DFT (PBEsol) predicts that the anatase polymorph of TiO<sub>2</sub> with 1 Be and 2 Ta incorporated substitutionally at Ti sites for every 16 formula units (relaxed to zero stress, lowest-energy configuration sampled) (remark: the same calculation in r2SCAN+rVV10 missed its lab check; the rutile cell is partly reconstructed; the rutile cell can't hold a distortion that may lower it; these methods wrongly put other TiO2 phases below rutile) has an energy relative to the rutile phase of -13.8 meV per formula unit. HSE06 on r²SCAN+rVV10 geometries gives an α-PbO<sub>2</sub>-type (TiO<sub>2</sub>)_8 cell with 1 Ti → Te (fully optimized at 0 GPa) (remark: the same calculation in r2SCAN+rVV10 missed its lab check; these methods wrongly put other TiO2 phases below rutile; the α-PbO2-type cell's phonons weren't tested) an energy relative to the rutile phase of -14.2 meV per formula unit. DFT-LDA predicts that scandium-doped TiO<sub>2</sub> anatase with interstitial hydrogen (2 Sc in place of Ti and 2 H_int in 8 formula units) (relaxed to zero stress, lowest-energy configuration sampled) (remark: the same calculation in r2SCAN+rVV10 missed its lab check; these methods wrongly put other TiO2 phases below rutile) has an energy relative to the rutile phase of 22.6 meV per formula unit. DFT (PBEsol) predicts that α-PbO2-type GeO2 (fully optimized at 0 GPa) (remark: the same calculation in r2SCAN+rVV10 missed its lab check; the α-PbO2-type cell's phonons weren't tested) has an energy relative to the rutile phase of 97.9 meV per formula unit. DFT-LDA predicts that anatase TiO<sub>2</sub> with 3 Ti replaced by Ge in a supercell of 8 formula units (disorder modeled by one quasirandom supercell at zero stress) (remark: the same calculation in r2SCAN+rVV10 missed its lab check; these methods wrongly put other TiO2 phases below rutile) has an energy relative to the rutile phase of 50.1 meV per formula unit. DFT (PBEsol) gives anatase TiO2 with 2 In for Ti and 2 Cl for O in 8 formula units (lowest arrangement found, stress-free) (remark: the same calculation in r2SCAN+rVV10 missed its lab check; the anatase cell is probably only metastable; these methods wrongly put other TiO2 phases below rutile) an energy relative to the rutile phase of -2.1 meV per formula unit. DFT (PBEsol) predicts that anatase TiO<sub>2</sub> with 2 Ti replaced by Hf in a supercell of 8 formula units (disorder modeled by one quasirandom supercell at zero stress) (remark: the same calculation in r2SCAN+rVV10 missed its lab check; these methods wrongly put other TiO2 phases below rutile) has an energy relative to the rutile phase of -64.5 meV per formula unit. HSE06 on r²SCAN+rVV10 geometries gives anatase TiO2 with 1 Ga for Ti and 1 Ta for Ti in 16 formula units (lowest arrangement found, stress-free) (remark: the same calculation in r2SCAN+rVV10 missed its lab check; these methods wrongly put other TiO2 phases below rutile) an energy relative to the rutile phase of -76.8 meV per formula unit. DFT-LDA predicts that the 8-formula-unit anatase TiO<sub>2</sub> cell containing 2 In_Ti and 1 oxygen vacancy (V_O) (relaxed to zero stress, lowest-energy configuration sampled) (remark: the same calculation in r2SCAN+rVV10 missed its lab check; the anatase cell is probably only metastable; the anatase cell is partly reconstructed; these methods wrongly put other TiO2 phases below rutile) has an energy relative to the rutile phase of -1.1 meV per formula unit. HSE06 on r²SCAN+rVV10 geometries predicts that anatase TiO<sub>2</sub> with 1 Ti replaced by Hf in a supercell of 16 formula units (fully optimized at 0 GPa) (remark: the same calculation in r2SCAN+rVV10 missed its lab check; these methods wrongly put other TiO2 phases below rutile) has an energy relative to the rutile phase of -93.7 meV per formula unit. HSE06 on r²SCAN+rVV10 geometries predicts that brookite TiO<sub>2</sub> with 2 B substituting for Ti and 1 O vacancy per 16 formula units (relaxed to zero stress, lowest-energy configuration sampled) (remark: the same calculation in r2SCAN+rVV10 missed its lab check; these methods wrongly put other TiO2 phases below rutile; the brookite cell's phonons weren't tested) has an energy relative to the rutile phase of -29.0 meV per formula unit. HSE06 on r²SCAN+rVV10 geometries predicts that anatase TiO<sub>2</sub> co-doped with 1 Al on Ti and 1 Cl on O sites per 16 formula units (relaxed to zero stress, lowest-energy configuration sampled) (remark: the same calculation in r2SCAN+rVV10 missed its lab check; the rutile cell can't hold a distortion that may lower it; these methods wrongly put other TiO2 phases below rutile) has an energy relative to the rutile phase of -50.1 meV per formula unit. r²SCAN+rVV10 gives anatase TiO<sub>2</sub> with 1 Ti replaced by Ge in a supercell of 16 formula units (fully optimized at 0 GPa) (remark: this method missed its lab check; these methods wrongly put other TiO2 phases below rutile) an energy relative to the rutile phase of 9.5 meV per formula unit. DFT-LDA gives the anatase polymorph of TiO<sub>2</sub> with 1 La and 1 Sb incorporated substitutionally at Ti sites for every 8 formula units (relaxed to zero stress, lowest-energy configuration sampled) (remark: the same calculation in r2SCAN+rVV10 missed its lab check; the rutile cell is partly reconstructed; functionals give different forms of the rutile cell; these methods wrongly put other TiO2 phases below rutile) an energy relative to the rutile phase of -34.3 meV per formula unit. DFT (PBEsol) gives the 16-formula-unit anatase TiO<sub>2</sub> cell containing 1 Zn_Ti and 1 oxygen vacancy (V_O) (relaxed to zero stress, lowest-energy configuration sampled) (remark: the same calculation in r2SCAN+rVV10 missed its lab check; these methods wrongly put other TiO2 phases below rutile) an energy relative to the rutile phase of -30.3 meV per formula unit. DFT (PBEsol) predicts that brookite TiO2 with 2 Al for Ti and 2 Cl for O in 8 formula units (lowest arrangement found, stress-free) (remark: the same calculation in r2SCAN+rVV10 missed its lab check; these methods wrongly put other TiO2 phases below rutile; the brookite cell's phonons weren't tested) has an energy relative to the rutile phase of -51.0 meV per formula unit.